Calculated properties

r²SCAN gives antifluorite Li2S [Fm-3m] (+3.6% biaxial strain in the (110) plane, other dimensions held) an elastic strain energy of 11.56 meV/atom and a half-trace of the in-plane stress tensor (compression negative) of 3.266 GPa.
Stillinger-Weber (force field) gives Zn₅SSe₂Te₂ [R3m, #160] (uniaxial strain ε = +1.2% along [11-20]) an elastic strain energy of 1.165 meV/atom and a σ (uniaxial, tension positive) of 1.233 GPa.
SevenNet-l3i5 (machine-learned potential) predicts that TiSn₃S₄Se₄ [C2/m, #12] (+2% (010) biaxial strain) has an elastic strain energy of 3.520 meV/atom and a half-trace of the in-plane stress tensor (compression negative) of 1.083 GPa.
PET-OMAD-S (machine-learned potential) predicts that Rb2PtS2 [Immm] (+3% biaxial strain in the (001) plane) has an elastic strain energy of 13.74 meV/atom and a half-trace of the in-plane stress tensor (compression negative) of 2.746 GPa.
GGA-PBE gives InAlO3 [Cm] (+2% biaxial strain in the (010) plane) an elastic strain energy of 7.289 meV/atom and a half-trace of the in-plane stress tensor (compression negative) of 5.150 GPa.
PET-MAD-S 1.6 (machine-learned potential) predicts that Sc₂PbS₄ [Pnma, #62] (+2.4% (001) biaxial strain) has an elastic strain energy of 7.986 meV/atom and a half-trace of the in-plane stress tensor (compression negative) of 2.389 GPa.
rigid-ion Morse (force field) gives BaSrZr₂O₆ [Amm2, #38] (uniaxial strain ∥ [001]: +1%, transverse dimensions constant) (remark: doubtful) an elastic strain energy of 1.388 meV/atom and a σ (uniaxial, tension positive) of 3.011 GPa.
SevenNet-l3i5 (machine-learned potential) gives Mg4SeTe3 [P3m1] (+1% biaxial strain in the (0001) plane) an elastic strain energy of 1.230 meV/atom and a half-trace of the in-plane stress tensor (compression negative) of 0.597 GPa.